When a neutral arsenic monovacancy (site 3 of 3) in InAl4P2As3 [Cm] (30-atom simulation cell) is calculated with r2SCAN+rVV10 (remark: doubtful: the run may have ended in a false, metastable or unconverged electronic or spin state), the net spin moment of the cell is 0.333 μB and the largest spin moment on one atom is 0.040 μB.
When a germanium atom occupying an oxygen lattice site in wurtzite BeO [P63mc] (1 of 24 replaced) is calculated with DFT (r2SCAN), the net spin moment of the cell is 1.999 μB.
When a hafnium atom occupying a lanthanum lattice site (site 2 of 2) in CaLa2ZrO6 [R3] (1 of 6 replaced) is calculated with DFT (r2SCAN), the net spin moment of the cell is 1 μB and the largest spin moment on one atom is 0.347 μB.
When a chlorine atom occupying a sulfur lattice site (site 4 of 4) in W3MoS4Se2Te2 [P3m1] (1 of 16 replaced) is calculated with DFT (PBEsol) (remark: doubtful), the net spin moment of the cell is 0.000 μB and the largest spin moment on one atom is 0.000 μB.